crystal	space group	method	remark	magnetization M [Bohr magnetons per atom]
Re3FeO12	I4132	r2SCAN+U	the magnetic order is undecided	0.00
In2Mg2Se5	Imm2	r2SCAN+rVV10	-	0.00